DFT results

r2SCAN+rVV10 shifted to the HSE06 gap gives AuAgBr2Cl2 in C2/c a n(0) of 2.43, an electronic dielectric constant of 5.89, a real part of the complex refractive index at 589 nm of 3.11, a long-wavelength birefringence of 0.331, a 589 nm birefringence of 0.627 and a direct-transition absorption onset at α = 1 × 10⁴ cm⁻¹ of 1.96 eV.